Q: What does MACE-MPA-0 (machine-learned potential) give for CuLiS2Se2SnZn (P1)?
A: The bulk modulus is 45 GPa.

Task: estimate the PET-OMAD-S (machine-learned potential) result for In3Ga3As2P4 (Pmm2).
Answer: bulk modulus 66 GPa

Q: What does rVV10 give for AgAsEu4 (Cmmm)?
A: The bulk modulus is 28 GPa.

Task: estimate the PBEsol result for ordered Zr2.5Ti0.5ZnIn2 (I4/mmm).
Answer: bulk modulus 107 GPa

Q: What does SevenNet-l3i5 (machine-learned potential) give for NbTi2 (Fd-3m)?
A: The bulk modulus is 99 GPa.

Q: What does HSE06 give for AlCuNi2 (I4/mmm)?
A: The bulk modulus is 174 GPa.

Task: estimate the PET-OMat-S+D3(BJ) (machine-learned potential) result for ordered Mg0.5Hg0.5S0.25Se0.75 (P3m1).
Answer: bulk modulus 51 GPa

Task: estimate the PET-MAD-S 1.6 (machine-learned potential) result for ordered Ga0.2Sc0.8N (I-4).
Answer: bulk modulus 143 GPa

Task: estimate the PBEsol result for C4Nb2TaV (R-3m).
Answer: bulk modulus 324 GPa

Q: What does PBEsol give for TaRuIrAl (Pmmm)?
A: The bulk modulus is 262 GPa.

Q: What does HISS give for Cl4Fr2Pb (I4/mmm)?
A: The bulk modulus is 18 GPa.

Q: What does PET-MAD-S 1.6+D3(BJ) (machine-learned potential) give for FrInSe2 (R-3m)?
A: The bulk modulus is 41 GPa.

Task: estimate the HSEsol result for Al2Co3Ge (P4/mmm).
Answer: bulk modulus 180 GPa

Q: What does PBEsol give for MgPdO3 (P6322)?
A: The bulk modulus is 120 GPa.

Task: estimate the PET-OMAD-S (machine-learned potential) result for Zr3Pd4Sb4 (I-42m).
Answer: bulk modulus 104 GPa

Task: estimate the r2SCAN result for AlRhF6 (R-3).
Answer: bulk modulus 57 GPa

Q: What does PBEsol give for AgLaN (P4/nmm)?
A: The bulk modulus is 102 GPa.

Task: estimate the r2SCAN result for B2NP (I-42d).
Answer: bulk modulus 243 GPa

Task: estimate the PET-OMat-S (machine-learned potential) result for AuRuSn4 (P4/mmm).
Answer: bulk modulus 71 GPa

Q: What does PET-OMAD-S (machine-learned potential) give for Na2MgHfTe4 (P2/m)?
A: The bulk modulus is 31 GPa.

Q: What does PBEsol give for HgGaAlTe3Se (P1)?
A: The bulk modulus is 31 GPa.

Task: estimate the PET-MAD-S 1.6 (machine-learned potential) result for Al4NP3 (R3m).
Answer: bulk modulus 96 GPa

Task: estimate the PBEsol result for La2PdSi3 (Pmm2).
Answer: bulk modulus 97 GPa

Q: What does rVV10 give for MnS4Sn (P2/m)?
A: The bulk modulus is 42 GPa.